First-principles data

At the B3LYP-D4/C-PCM with 12 explicit outer waters level, the aqueous species Au(NH<sub>3</sub>)<sub>2</sub>(OH)(H<sub>2</sub>O)²⁺ (square-planar geometry, singlet state) shows a mean Au–N(ammine) distance of 2.052 Å, a mean gold–oxygen distance for coordinated OH⁻ of 1.976 Å, an Au–water bond distance (avg.) of 2.040 Å, a number of hydrogen bonds donated to outer-sphere water molecules of 9 and a n<sub>HB</sub> accepted from outer-shell waters of 3.